{"formula": "rubidium holmium technetium germanide Rb4Ho4TcGe", "sg": "P-1, no. 2", "xc": "r2SCAN", "remark": "4f moments left out", "total magnetic moment per atom [μB/atom]": 0.00}